ωB97M-V//ωB97X-D3(BJ) run on gas-phase dissociative ionization e⁻ + CrO2H(NMe2) → Cr(O)H(NMe2)⁺ + O + 2 e⁻ (remark: not checked against measurements; unsure, as CCSD(T) disagrees; the double hybrid and the other functionals disagree; spin-contaminated) finished: thermochemical threshold at 0 K = 12.98 eV
B2GP-PLYP-D3(BJ)//ωB97X-D3(BJ) run on the gas-phase dissociative electron attachment e⁻ + SeCl(NHtBu) → SeCl + NHtBu⁻ (remark: not checked against measurements) finished: thermochemical threshold at 0 K = 1.84 eV
ωB97M-V//ωB97X-D3(BJ) run on gas-phase dissociative ionization e⁻ + Ti(NMe2)3(OSiH3) → Ti(NMe2)2(OSiH3) + NMe2⁺ (rearranged) + 2 e⁻ (remark: not checked against measurements) finished: thermochemical threshold at 0 K = 8.95 eV
PBE0-D3(BJ)//ωB97X-D3(BJ) run on gas-phase dissociative ionization e⁻ + ScPhCl2 → ScPhCl⁺ + Cl + 2 e⁻ (remark: not checked against measurements) finished: thermochemical threshold at 0 K = 11.29 eV
CCSD(T)//ωB97X-D3(BJ) run on the gas-phase ion-pair formation e⁻ + CuCl(PMe3) → CuCl⁻ + PMe3⁺ + e⁻ (remark: not checked against measurements) finished: thermochemical threshold at 0 K = 8.98 eV
CCSD(T)//ωB97X-D3(BJ) run on gas-phase dissociative ionization e⁻ + SnMe3Et → SnMe3⁺ + C2H5 + 2 e⁻ (remark: not checked against measurements) finished: thermochemical threshold at 0 K = 9.21 eV
CCSD(T)//ωB97X-D3(BJ) run on gas-phase dissociative electron attachment e⁻ + SbMe2(NEt2) → SbMe(NEt2)⁻ + CH3 (remark: not checked against measurements) finished: thermochemical threshold at 0 K = 1.41 eV
B2GP-PLYP-D3(BJ)//ωB97X-D3(BJ) run on gas-phase ion-pair formation e⁻ + SeH(OSiMe3) → Se(OSiMe3)⁺ + H⁻ + e⁻ (remark: not checked against measurements) finished: thermochemical threshold at 0 K = 10.34 eV
B2GP-PLYP-D3(BJ)//ωB97X-D3(BJ) run on gas-phase dissociative ionization e⁻ + PMe2(NEtMe) → PMe2 + NEtMe⁺ (rearranged) + 2 e⁻ (remark: not checked against measurements) finished: thermochemical threshold at 0 K = 8.06 eV
PBE0-D3(BJ)//ωB97X-D3(BJ) run on the gas-phase dissociative electron attachment e⁻ + La(NCO)3 → La(NCO)2⁻ + NCO (remark: not checked against measurements) finished: thermochemical threshold at 0 K = 3.92 eV
CCSD(T)//ωB97X-D3(BJ) run on loss of neutral tert-butyl on electron-impact ionization of isolated Sc(tBu)Cl2, giving ScCl2⁺ and 2 outgoing electrons (remark: not checked against measurements) finished: thermochemical threshold at 0 K = 9.97 eV
B2GP-PLYP-D3(BJ)//ωB97X-D3(BJ) run on the gas-phase dissociative electron attachment e⁻ + Co(acac)(C2H4) → Co(acac)⁻ + C2H4, acac: acetylacetonato (remark: not checked against measurements; spin-contaminated) finished: thermochemical threshold at 0 K = 1.16 eV